Simulation summary

With PBE0-D3(BJ) on r2SCAN+rVV10 geometries, we obtain for the reaction Si-Si + H2 → Si-H + H-Si of one molecule with one Si-Si bond in silicon-rich amorphous SiN:H network in which H makes up 13% of the atoms (Si52N56H16 cell) (for cleavage of one 2.26 Å bond chosen for its low TS energy, with attack on Si bound to 3 N and 1 Si, the leaving-group Si joined to 3 N and 1 Si at 96°, 109° and 122° to the cleaved bond) (remark: the glass is a bond-switching model; a higher saddle may lie on the way) a theoretical gap of the cell at Γ (at the transition state) of 3.92 eV.